When a shorted parallel-plate capacitor made of (0001)-oriented WZ Al0.67Sc0.33N and (111)-oriented, titanium-terminated TiN electrodes (8 cation planes thick, ordered alloy with zigzag chains of the rarer cation, rock-salt TiN strained to fit the film, abrupt single-domain model, polarized from bottom to top, with one added N atom in the layer of cation plane 3 from the bottom, one per 55 Å², neutral cell) is calculated with RPBE on r2SCAN+rVV10 geometries (remark: not checked against measurements; the electrode is strained by up to 5.6%), the formation energy of the inserted nitrogen atom relative to N2 at 0 K, uncorrected is 2.83 eV.